DFT results

r2SCAN+rVV10 shifted to the HSE06 gap predicts that C8H9N5O2S (P-1) has a refractive index n (λ → ∞) of 1.78, an electronic dielectric constant of 3.16, a RI at 589 nm of 1.82, a double refraction at long wavelengths of 0.329, a Δn at 589 nm of 0.363 and a reciprocal dispersive power of 25.

r2SCAN+U+rVV10 shifted to the HSE06 gap gives rubidium bismuth cobalt chloride (RbBiCo2Cl8) (R-3) a refractive index n (λ → ∞) of 1.87, an electronic dielectric constant of 3.51, a RI at 589 nm of 1.93, a double refraction at long wavelengths of 0.021, a Δn at 589 nm of 0.026 and a reciprocal dispersive power of 23.

r2SCAN+rVV10 shifted to the HSE06 gap gives sodium thallium plutonium iodide (Na2TlPuI6) (R3) a refractive index n (λ → ∞) of 1.94, an electronic dielectric constant of 3.76, a RI at 589 nm of 2.00, a double refraction at long wavelengths of 0.004, a Δn at 589 nm of 0.007 and a direct absorption edge (α = 1 μm⁻¹) of 2.84 eV.

r2SCAN+U shifted to the HSE06 gap gives KCrF3 (I4/mcm) a refractive index n (λ → ∞) of 1.55, an electronic dielectric constant of 2.40, a RI at 589 nm of 1.59, a double refraction at long wavelengths of 0.102, a Δn at 589 nm of 0.145 and a reciprocal dispersive power of 15.

r2SCAN shifted to the HSE06 gap gives potassium silver aluminum fluoride (KAgAlF6) (C2) a refractive index n (λ → ∞) of 1.47, an electronic dielectric constant of 2.17, a RI at 589 nm of 1.51, a double refraction at long wavelengths of 0.173, a Δn at 589 nm of 0.216 and a direct absorption edge (α = 1 μm⁻¹) of 2.66 eV.

r2SCAN+U shifted to the HSE06 gap predicts that indium vanadium oxide (In2V2O7) (Cm) has a refractive index n (λ → ∞) of 2.27, an electronic dielectric constant of 5.17, a RI at 589 nm of 2.65, a double refraction at long wavelengths of 0.741, a Δn at 589 nm of 1.391 and a direct absorption edge (α = 1 μm⁻¹) of 2.48 eV.

r2SCAN shifted to the HSE06 gap predicts that Gd2Si4CN6 (P21/c) has a refractive index n (λ → ∞) of 2.25, an electronic dielectric constant of 5.06, a RI at 589 nm of 2.31, a double refraction at long wavelengths of 0.028, a Δn at 589 nm of 0.031 and a reciprocal dispersive power of 30.

r2SCAN shifted to the HSE06 gap predicts that DyGaO3 (Pnma) has a refractive index n (λ → ∞) of 1.98, an electronic dielectric constant of 3.91, a RI at 589 nm of 2.00, a double refraction at long wavelengths of 0.032, a Δn at 589 nm of 0.034 and a reciprocal dispersive power of 52.